Simulation summary

amorphous B29Ca17O41N13 / r2SCAN+rVV10 (remark: a learned potential made the glass) / harmonic lattice specific heat C_V at 100 K: 0.327 J/(g K) / harmonic lattice specific heat C_V at 150 K: 0.489 J/(g K) / harmonic lattice specific heat C_V at 200 K: 0.617 J/(g K) / harmonic lattice specific heat C_V at 250 K: 0.722 J/(g K) / harmonic lattice specific heat C_V at 300 K: 0.810 J/(g K) / harmonic lattice specific heat C_V at 400 K: 0.948 J/(g K)
amorphous Co65Cr23Hf12 / DFT (r2SCAN) (remark: a learned potential made the glass) / harmonic lattice specific heat C_V at 100 K: 0.204 J/(g K) / harmonic lattice specific heat C_V at 150 K: 0.266 J/(g K) / harmonic lattice specific heat C_V at 200 K: 0.297 J/(g K) / harmonic lattice specific heat C_V at 250 K: 0.313 J/(g K) / harmonic lattice specific heat C_V at 300 K: 0.323 J/(g K) / harmonic lattice specific heat C_V at 400 K: 0.333 J/(g K)
amorphous Si89Ti11 oxide / r2SCAN+rVV10 (remark: a learned potential made the glass) / harmonic lattice specific heat C_V at 100 K: 0.261 J/(g K) / harmonic lattice specific heat C_V at 150 K: 0.407 J/(g K) / harmonic lattice specific heat C_V at 200 K: 0.530 J/(g K) / harmonic lattice specific heat C_V at 250 K: 0.635 J/(g K) / harmonic lattice specific heat C_V at 300 K: 0.722 J/(g K) / harmonic lattice specific heat C_V at 400 K: 0.856 J/(g K)
amorphous Si86Zr14 oxynitride with 66% N / r2SCAN+rVV10 (remark: a learned potential made the glass) / harmonic lattice specific heat C_V at 100 K: 0.174 J/(g K) / harmonic lattice specific heat C_V at 150 K: 0.307 J/(g K) / harmonic lattice specific heat C_V at 200 K: 0.428 J/(g K) / harmonic lattice specific heat C_V at 250 K: 0.532 J/(g K) / harmonic lattice specific heat C_V at 300 K: 0.619 J/(g K) / harmonic lattice specific heat C_V at 400 K: 0.749 J/(g K)